Simulation summary

## third transition state in the aqueous cleavage of the Sn-O bond of Sn(OH)3-OSi(OH)3 (a cluster model of a silicate of Sn) by F⁻, 3 further explicit waters, etchant at 1 mol/L, a path on which the metal first binds the new group; at this point: Sn-O breaks
B3LYP-D4/C-PCM results
Sn-O distance (bond to the leaving group): 3.331 Å
magnitude of the imaginary frequency: 48 cm-1

## first intermediate in the aqueous cleavage of the Sn-O bond of Sn(CH3)(OH)2-OSn(OH)2CH3 (a cluster model of a tin-oxo resist) by HF, 3 further explicit waters, etchant at 1 mol/L, a path on which the metal first binds the new group; at this point: with the bond whole and a new group other than water on the metal
B3LYP-D4/C-PCM results
Sn-O distance (bond to the leaving group): 1.986 Å
Sn-F distance (new bond): 2.072 Å
angle between the new bond and the bond to the leaving group: 91 degrees

## gaseous SnOBr2⁻, doublet, anion of: dibromooxotin
ωB97X-D3(BJ) results
Sn-O distance: 1.887 Å
Sn-Br distance (center to ligand): 2.591 Å
Br-Sn-Br angle: 98 degrees
Br-Sn-O angle: 111 degrees

## transition state in the aqueous cleavage of the Sn-O bond of Sn(CH3)(OH)2-OSn(OH)2CH3 (a cluster model of a tin-oxo resist) by water, 3 further explicit waters, in pure water, hydrolysis; at this point: Sn-O breaks
B3LYP-D4/C-PCM results
Sn-O distance (bond to the leaving group): 2.846 Å
magnitude of the imaginary frequency: 93 cm-1

## second transition state in the aqueous cleavage of the Sn-O bond of Sn(OH)3-OSn(OH)3 (a cluster model of SnO2) by HF2⁻ with NH4⁺, 3 further explicit waters, etchant at 1 mol/L, its parts already together, a path on which the metal first binds the new group; at this point: Sn-F forms and 2 H transfers
B3LYP-D4/C-PCM results
Sn-O distance (bond to the leaving group): 2.128 Å
magnitude of the imaginary frequency: 89 cm-1
Sn-F distance (forming bond): 2.951 Å
angle between the forming bond and the bond to the leaving group: 84 degrees

## first intermediate in the aqueous cleavage of the Sn-O bond of Sn(OH)3-OIn(OH)2(H2O) (a cluster model of an oxide of In, Ga, Zn or Sn, such as IGZO or ITO) by H2O2 (keeping its O-O bond), 3 further explicit waters, etchant at 1 mol/L, a path on which the metal first binds the new group; at this point: with the bond whole and a new group other than water on the metal
B3LYP-D4/C-PCM results
Sn-O distance (bond to the leaving group): 2.135 Å

## the second transition state in the aqueous cleavage of the Sn-O bond of Sn(OH)3-OSn(OH)2CH3 (a cluster model of a tin-oxo resist) by F⁻, 3 further explicit waters, etchant at 1 mol/L, a path on which the metal first binds the new group; at this point: Sn-O breaks
B3LYP-D4/C-PCM results
Sn-O distance (bond to the leaving group): 3.107 Å
magnitude of the imaginary frequency: 85 cm-1

## first transition state for Sn-O bond cleavage by HF with H$_{3}$O⁺ in the SnO$_{2}$ cluster model Sn(OH)$_{2}$F-OSn(OH)$_{3}$ in water, 3 further explicit waters, etchant at 1 mol/L, its parts already together, a path on which the metal first binds the new group; at this point: Sn-F forms and 2 H transfers
B3LYP-D4/C-PCM results
remark: the vibrations don't confirm a saddle
Sn-O distance (bond to the leaving group): 2.143 Å
Sn-F distance (forming bond): 3.307 Å
angle between the forming bond and the bond to the leaving group: 90 degrees

## gaseous SnOCl⁻, singlet, anion of: chlorooxotin
ωB97X-D3(BJ) results
Sn-O distance: 1.851 Å
Sn-Cl distance: 2.551 Å
Cl-Sn-O angle: 105 degrees

## intermediate in the aqueous cleavage of the Sn-O bond of Sn(OH)3-OSi(OH)3 (a cluster model of a silicate of Sn) by HF, 3 further explicit waters, etchant at 1 mol/L, a path on which the metal first binds the new group; at this point: with the bond whole and a new group other than water on the metal
B3LYP-D4/C-PCM results
Sn-O distance (bond to the leaving group): 2.280 Å
Sn-F distance (new bond): 2.009 Å
angle between the new bond and the bond to the leaving group: 86 degrees

## the transition state in the aqueous cleavage of the Sn-O bond of Sn(OH)3-OSn(OH)3 (a cluster model of SnO2) by OH⁻, 4 further explicit waters, etchant at 1 mol/L, hydrolysis; at this point: Sn-O breaks
B3LYP-D4/C-PCM results
Sn-O distance (bond to the leaving group): 2.931 Å
magnitude of the imaginary frequency: 103 cm-1

## gaseous SnOI, name: iodooxotin
ωB97X-D3(BJ) results
Sn-O distance: 1.972 Å
Sn-I distance: 2.667 Å
I-Sn-O angle: 91 degrees